According to r2SCAN+rVV10, the reaction AlCH3(g) → AlCH3* (adsorption of a growth species) on InN(0001) with adsorbed H (H on 3 of every 4 surface atoms, 1.30 nm² slab cell) (remark: not checked against measurements) has an energy of the adsorbed system relative to the separated surface and adsorbate of -3.19 eV.